DFT results

1. thallium silver telluride (TlAgTe) (space group Pnma): r²SCAN with spin-orbit coupling valence-band-edge spin splitting calculated with r²SCAN 0.000 meV, Rashba parameter at the VBM (r2SCAN) 0.00 eV Å, r2SCAN spin splitting at the conduction band minimum 0.000 meV, Rashba coupling strength αR at the bottom of the conduction band in r2SCAN 0.00 eV Å, valley splitting at the valence band maximum (r2SCAN) 0.000 meV
2. platinum scandium chloride (PtSc6Cl10) (space group P-1): HSE calculated band-gap energy 1.2 eV
3. potassium niobium chloride (KNb2Cl11) (space group P-1): r²SCAN+rVV10 calculated Kane energy at the minimum direct band gap 0.00 eV
4. calcium platinum silicide (Ca2Pt3Si) (space group R-3m): r²SCAN magnetic moment per atom 0.0 Bohr magnetons per atom
5. europium sulfide (EuS2) (space group I4/mcm): r²SCAN (remark: the magnetic order is undecided) maximum local magnetic moment 6.80 μB, magnetisation μ0M 1.21 T, magnitude of the spin polarisation P at the Fermi energy 100 %, min(E_non-FM) − EFM 3 meV per magnetic atom
6. thallium mercury indium telluride (TlHg2InTe4) (space group I-42m): r²SCAN+rVV10 enthalpy of formation -0.2 eV per atom
7. lead bromoiodide (space group Pnma): r²SCAN+rVV10 density 6.81 g/cm³, E_hull (compound itself excluded from the hull) -2 meV per atom, E_coh 2.91 eV per atom
8. lithium calcium lanthanum nitride (LiCaLaN2) (space group P3m1): r²SCAN+rVV10 magnetic moment per atom 0.0 Bohr magnetons per atom
9. gallium tin bromide (GaSn2Br5) (space group P2_1/c): r²SCAN+rVV10 enthalpy of formation -0.7 eV per atom
10. AgZnVO4 (space group I-4): r²SCAN density 4.49 g/cm³, E_hull (compound itself excluded from the hull) 19 meV per atom, E_coh 4.70 eV per atom
11. palladium boride (Pd2B) (space group Pnnm): r²SCAN, for the best-conducting or the mean polarisation (remark: above a zero of ε1 at 1.98 eV that is too damped to count) lowest plasmon energy for the most conductive or the average polarisation 20.27 eV
12. α-OsP4 (space group P21/c): r²SCAN density 6.72 g/cm³, E_coh 4.78 eV per atom [lab value: density = 6.78 g/cm³ (r (CdP4 type), 298 K, X-ray density)]